W2Mo2Te5SSe2 (Cm), phosphorus at the tellurium position (site 4 of 5), site fraction 1/10 | rVV10 | energy of substitution 0.1 eV
ZrTiCoSi2 (I-4m2), hafnium at the zirconium position, site fraction 1/5 | GGA-PBEsol | energy of substitution 0.3 eV
Sc2InAlN4 (Pmm2), cadmium at the aluminum position, site fraction 1/4 | GGA-PBEsol | energy of substitution 3.9 eV
Ba3Zr2HfO9 (P-3m1), indium at the barium position (site 2 of 2), site fraction 1/6 | MACE-MPA-0 (machine-learned potential) | energy of substitution 4.9 eV
Tl3VSe4 (I-43m), iodine at the selenium position, site fraction 1/16 | GGA-PBEsol | energy of substitution 0.4 eV
anti-bixbyite Mg3P2, tellurium at the phosphorus position (site 1 of 2), site fraction 1/16 | revTPSS (remark: doubtful: it includes the strain energy of another functional's geometry) | energy of substitution 0.9 eV
ordered Ga0.5Al1.5O3 (R3), germanium at the gallium position, site fraction 1/4 | PET-OMat-S (machine-learned potential) | energy of substitution 2.3 eV
TiPtSe2Te2 (Pm), phosphorus at the selenium position (next to 1 Pt and 2 Ti), site fraction 1/8 | rev-vdW-DF2 | energy of substitution 0.9 eV
IrS2 (Pa-3), iron at the iridium position, site fraction 1/8 | GGA-PBEsol (remark: doubtful) | energy of substitution -0.7 eV
InGa3TeSe3 (P3m1), antimony at the selenium position (site 2 of 3), site fraction 1/12 | PBE+D3(BJ) | energy of substitution 2.0 eV
Al2PAs (P-3m1), Be substituting for Al (site 2 of 5), 1 in 24 | SevenNet-0 (machine-learned potential) | energy of substitution 0.9 eV
Zn6S4TeSe (R3), Ag substituting for Zn (next to 3 S and 1 Te), 1 in 12 | PW91 (remark: doubtful: it includes the strain energy of another functional's geometry) | energy of substitution 1.9 eV
Ta4N5 (I4/m), S substituting for N (5-fold site), 1 in 20 | r2SCAN meta-GGA | energy of substitution 2.6 eV
AlInGa4P4As2 (Cm), Se substituting for P (next to 1 Al and 3 Ga), 1 in 12 | GGA-PBEsol | energy of substitution 0.6 eV
BP, silicon at the boron position in a sheet, site fraction 1/16 | GGA-PBE | energy of substitution 1.7 eV
Hf2CuAl3 (R-3m), Si substituting for Al, 1 in 12 | GGA-PBE | energy of substitution -0.3 eV
ordered Ge0.4Si0.6 (Cm), aluminum at the silicon position (site 4 of 6), site fraction 1/18 | MACE-MPA-0 (machine-learned potential) | energy of substitution 0.3 eV
ordered Zn0.5Cd0.5Te (P-4m2), bismuth at the zinc position, site fraction 1/8 | DFT-LDA | energy of substitution 2.1 eV
BaSeS (Cc), bromine at the sulfur position, site fraction 1/8 | rSCAN (remark: doubtful: it includes the strain energy of another functional's geometry) | energy of substitution -0.5 eV
rhombohedral BaTiO3, zirconium at the titanium position, (0001)-oriented, in-plane biaxial strain of +1%, 1 of 7 sites doped | rev-vdW-DF2 (remark: doubtful: it includes the strain energy of another functional's geometry) | energy of substitution -0.8 eV
alpha-Ga2O3 (R-3c), zinc at the gallium position, site fraction 1/16 | PET-OMat-S (machine-learned potential) | energy of substitution 2.0 eV
4Hb-TaSe2 (P63/mmc), As substituting for Se (site 1 of 2), 1 in 24 | PET-MAD-S 1.6 (machine-learned potential) (remark: doubtful: it includes the strain energy of another functional's geometry) | energy of substitution 1.0 eV
BiRuO3 (R3c), magnesium at the bismuth position, site fraction 1/6 | GGA-PBE | energy of substitution -2.9 eV
Ba2TiMnO6 (Fm-3m), lead at the barium position, site fraction 1/8 | r2SCAN meta-GGA (remark: not the ground state; doubtful: it includes the strain energy of another functional's geometry) | energy of substitution 4.1 eV